First-principles data

[B3LYP-D4/C-PCM] the aqueous cleavage of the Si-O bond of Si(OH)3-OGa(OH)2(H2O) (a cluster model of a silicate of Ga) by water (helped by H3PO4), 3 further explicit waters, etchant at 1 mol/L, associative path (remark: this method missed its lab check; the metal has fewer neighbors than in many solids, so may react far more easily than its film; the metal may hold too few waters; forms with a further bridge, which can be much lower, were left out): free energy rise between the two structures that determine the ωB97M-V barrier (25 °C) = 92.8 kJ/mol
[B3LYP-D4/C-PCM] the aqueous cleavage of the Si-O bond of Si(CH2Cl)(OH)2-OSiH3 (a cluster model of a low-k film or a silane's monolayer) by HF, 3 further explicit waters, etchant at 1 mol/L, associative path (remark: this method missed its lab check): free energy rise between the two structures that determine the ωB97M-V barrier (25 °C) = 64.0 kJ/mol
[B3LYP-D4/C-PCM] aqueous oxidation of the Si-Si bond of Si(BH3⁻)(SiH3)(OH)-SiH3 (a cluster model of silicon with boron) by HO2⁻, with 3 extra water molecules treated explicitly, 1 mol L⁻¹ etchant, oxidation via a multistep mechanism (remark: this method missed its lab check; continuum solvation is poor at so high a charge): free energy rise between the two structures that determine the ωB97M-V barrier (25 °C) = 62.5 kJ/mol
[B3LYP-D4/C-PCM] OH⁻ attack on a GeHF2-SiH3 cluster representing SiGe with Ge–Si bond rupture in aqueous medium, 3 extra explicit H2O, [etchant] = 1 M, associative pathway (remark: this method missed its lab check; rough, as its top isn't a saddle; ωB97M-V's barriers for Ge and SiGe are far above those from measured etch rates): free energy rise between the two structures that determine the ωB97M-V barrier (25 °C) = 146.7 kJ/mol